First-principles data

According to DFT-r2SCAN, Al₄MgSe₈Zn (space group R3m) has a mean electron mass of 0.16 electron masses. According to MVS, Ca₅P₈ (space group C2/m) (+2% biaxial strain in the (001) plane, other dimensions held) has a mean electron mass of 0.51 electron masses. According to DFT-r2SCAN, ZrGeO4 (space group R-3m) has a mean electron mass of 1.01 electron masses. At the vdW-DF2 level, AgCrKO₄ (space group I4̄) shows a mean electron mass of 1.44 electron masses. At the DFT (LDA) level, Ga₇InSSe₇ (space group P3m1) (at 1.5 GPa) shows a mean electron mass of 0.10 electron masses. At the DFT-r2SCAN level, CsSrCO3F (space group P-6m2) (-2% biaxial strain in the (11-20) plane) shows a mean electron mass of 0.53 electron masses. According to DFT-PBEsol, CsGaSe₃ (space group Cc) has a mean electron mass of 0.76 electron masses. At the GLLB-SC level, AlGa₂N₄Sc (space group Pm) (+4.5% shear strain between [100] and [010]) shows a mean electron mass of 0.29 electron masses. According to DFT-HSE06, MgAgAlSe3 (space group Cm) (-2% uniaxial strain along [010]) has a mean electron mass of 0.18 electron masses. At the DFT (LDA) level, BaHfO₈Sb₂ (space group C2/m) (on the lattice of BaHfAs2O8) shows a mean electron mass of 0.46 electron masses. According to r2SCAN+D3(BJ), LiNaSSe₃V₂ (space group C2/m) (+1.5% biaxial strain in the (001) plane) has a mean electron mass of 0.89 electron masses. At the DFT-r2SCAN level, Na₂S₃Sb₂Se (space group R3̄m) shows a mean electron mass of 0.24 electron masses. According to DFT-PBEsol, coesite (O₂Si) (-1% biaxial strain in the (100) plane) has a mean electron mass of 0.47 electron masses. In experiments on O2Si (amorphous), the electron mass is 0.5 m_e (film, tunnelling effective mass, thermally grown thin oxide, Fowler-Nordheim tunnelling). According to DFT-r2SCAN, LiNbO3-type O₃SnZn (space group R3c) (+3.6% uniaxial strain along [1-100], other dimensions held) has a mean electron mass of 0.20 electron masses. At the DFT-r2SCAN level, AsCd₂Cs₄Mg₂Sb₃ (space group Fmm2) (at 2 GPa) shows a mean electron mass of 0.23 electron masses. According to SCAN, AuO₆ScSr₂ (space group Fm3̄m) (at 6 GPa) (remark: doubtful) has a mean electron mass of 0.51 electron masses.